Computed values

| crystal | symmetry | method | formation energy [eV atom⁻¹] |
|---|---|---|---|
| Rb2LuSi4O10F | P21/m, no. 11 | DFT (r2SCAN) | -3.13 |